Computed values

Compound & Symmetry & Case & Method & Remark & Result \\
\hline
Cd$_{2}$SnSiO$_{6}$ & No. 146 & $\mathrm{Cd_{Sn}}$[0] defect, relative to the pure elements, supercell of 40 atoms & optB88-vdW & doubtful: it includes the strain energy of another functional's geometry & defect formation enthalpy ΔH$_{f}$ 4.67 eV \\
Y$_{5}$InTe$_{4}$ (yttrium indium telluride) & No. 87 & (100)-oriented surface, 9.6-Å-thick slab & mTASK & - & electron work function 2.26 eV \\
cadmium silicon diphosphide chalcopyrite & - & $\mathrm{Se_{Si}}$ defect, 1 in every 8 substituted & r2SCAN+rVV10 & - & substitution energy 3.19 eV \\
intermetallic V$_{3}$Rh$_{2}$ (110) & No. 139 & 8.3-Å-thick slab & hybrid DFT (HSE06) & doubtful: it includes the strain energy of another functional's geometry & surface energy γ 2.64 J/m2 \\